Simulation summary

MgZn2HgTe4 (magnesium zinc mercury telluride) in I-42m by PBEsol -> E_f -0.4 eV/atom
BrPZn2 in R3m by PBE+D2 (remark: doubtful: it includes the strain energy of another functional's geometry) -> E_f -0.4 eV/atom
FeSi-type CoGe by LDA -> E_f -0.3 eV/atom
ordered InSe0.5S0.5 in Pmn2_1 by MACE-MPA-0+D3(BJ) (machine-learned potential) -> E_f -0.6 eV/atom
Al2Ga4S3Se3 in Cm by r2SCAN+D3(BJ) -> E_f -0.8 eV/atom
NaNO2 in Imm2 by revTPSS (remark: doubtful: it includes the strain energy of another functional's geometry) -> E_f -0.8 eV/atom; vs experiment: formation enthalpy -359 kJ/mol (rhombic, 298 K)
Mg2CdZn3Se6 in P31m by PET-OMat-S (machine-learned potential) -> E_f -0.9 eV/atom
In4GaAlP6 (indium gallium aluminum phosphide) in Pm by optB88-vdW (remark: doubtful: it includes the strain energy of another functional's geometry) -> E_f -0.3 eV/atom
CdI2-type PtSe2 by SevenNet-l3i5 (machine-learned potential) (remark: doubtful: it includes the strain energy of another functional's geometry) -> E_f -0.4 eV/atom
Na2TaNbO6 (sodium tantalum niobium oxide) in R3 by SCAN (remark: doubtful: it includes the strain energy of another functional's geometry) -> E_f -2.9 eV/atom
CHfNNb in P3m1 by PBE (remark: doubtful: it includes the strain energy of another functional's geometry) -> E_f -1.1 eV/atom
GaAlIn2O6 (gallium aluminum indium oxide) in Cm by MACE-MPA-0 (machine-learned potential) -> E_f -2.0 eV/atom
VMoCo2Ni2 in C2 by PBE -> E_f -0.1 eV/atom
KLiNbO6Ta in R3 by PBE (remark: doubtful: it includes the strain energy of another functional's geometry) -> E_f -2.6 eV/atom
BGe2V in P3m1 by PET-MAD-S 1.6 (machine-learned potential) -> E_f 0.4 eV/atom
ordered Mg0.75Zn0.25S in Cmmm by SevenNet-0 (machine-learned potential) -> E_f -1.2 eV/atom